Calculated properties

We ran SevenNet-0 (machine-learned potential) on HgGeO₃ (C2/m) (remark: doubtful: it relaxed to a cell whose proportions differ from the given one's by over 8%) and found that its shear modulus (Hill average) is 29.47 GPa, its Young's modulus (Hill average) is 80.52 GPa, its Poisson's ratio (Hill average) is 0.366, its longitudinal speed of sound in a polycrystal is 4.116 km/s, its transverse speed of sound in a polycrystal is 1.893 km/s and its elastic Debye temperature is 270.3 K.
When BiInH₆ (P4/mmm) (P4/mmm site ordering, fraction of unlike pairs = 33%) is calculated with r2SCAN meta-GGA (remark: doubtful), the density of states within about 0.4 eV of the Fermi level is 0.090 states/eV per atom.
We ran WC on InGaN₂ (P3m1) and found that its volume is 13.4 Å³/atom.
We ran BLYP on AlB₃N₂P₂ (R3m) and found that its hole mass (harmonic mean over directions) is 0.432 m_e.
When fluorite-type lutetium dihydride is calculated with TPSS, the density of states within about 0.2 eV of the Fermi level is 0.177 states/eV per atom and the mean Fermi velocity is 7.622 10⁵ m/s.
We ran DFT (PBEsol) on Zr2Ti3N5 (C2/m) (at 3 GPa) and found that its density of states within about 0.2 eV of the Fermi level is 0.393 states/eV per atom.
We ran DFT (PBEsol) on NbMoC (P4/nmm) and found that its density of states within about 0.2 eV of the Fermi level is 0.509 states/eV per atom.
We ran optB86b-vdW on ScNbSe₄ (P6̄m2) ((0001) biaxial strain, ε = +2.4%) and found that its density of states within about 0.2 eV of the Fermi level is 1.183 states/eV per atom.
When Sn2HgSeTe2 (P-3m1) (-1.5% biaxial strain in the (0001) plane) is calculated with WC, the calculated band gap is 0.00 eV.
We ran RPBE on NaLiTa₂O₆ (P4/mmm) (remark: doubtful) and found that its hole mass (harmonic mean over directions) is 1.863 m_e.
We ran PBE+D3(BJ) on HfNI (R-3m) and found that its electron effective mass is 1.02 m_e.
We ran DFT (PBE) on SrTi2HfO6 (R32) and found that its formation energy is -2.93 eV/atom.